Simulation summary

Compound; Symmetry; Case; Method; Remark; Result; lab value
stishovite (silica); -; neutral Si vacancy (VSi), Si-rich limit, 48-atom supercell; MACE-MPA-0+D3(BJ) (machine-learned potential); -; defect formation enthalpy ΔHf 14.3 eV; -
Ti3VO8; Cmmm; neutral O vacancy (site 2 of 3), 24-atom cell, from the pure elements; r²SCAN; doubtful: it includes the strain energy of another functional's geometry; defect formation enthalpy ΔHf 4.4 eV; -
(010) SnPb₂S₃ surface; P2₁/m, #11; film 8.4 angstroms in thickness; PBE; -; surface energy γ 0.2 J/m2; -
ordered In₀.₅GaAl₁.₅PN₂; Cm, #8; -; PBEsol; -; mixing energy relative to InGa₂Al₃P₆ and InGa₂Al₃N₆ in the P1 structure 249.7 meV atom⁻¹; -
ordered Hf₀.₂₅Ti₀.₅Zr₀.₂₅O₂; P422, #89; -; PBEsol; doubtful: the cell and its end members may not have kept one structure; mixing energy relative to Hf₃ZrO₈ and Ti₃ZrO₈ in the P-42m structure -43.93 meV atom⁻¹; -
rutile-type chromium dioxide; -; -; PBE; doubtful: it includes the strain energy of another functional's geometry; formation enthalpy -1.9 eV per atom; formation enthalpy = -582 kJ/mol (298 K)
BiSbSeTe2; -; sheet; PBE; doubtful; ionisation energy 5.1 eV; -
(110) zinc-blende indium antimonide surface; F-43m, #216; film 13.8 angstroms in thickness; r²SCAN; doubtful: it includes the strain energy of another functional's geometry; surface energy γ 0.4 J/m2; -
(001) silicon surface; C2/m, #12; H-terminated 4.7 Å slab; PBE; -; ionisation energy 5.3 eV; -
TaHfN₂; P-6m2, #187; N-site Se (SeN), 1 out of 18; PBEsol; -; ΔE_sub 5.8 eV; -
(001) MnP-type chromium phosphide surface; Pnma, #62; film 8.8 angstroms in thickness; LDA; doubtful; electronic density of states near the Fermi level (within about 0.2 eV) 1.099 states/eV per atom; -
(11-20) Hg₃SeTe₂ surface; P3m1, #156; film 4.5 angstroms in thickness; HSE06; -; computed minimum direct band gap 1.924 eV; -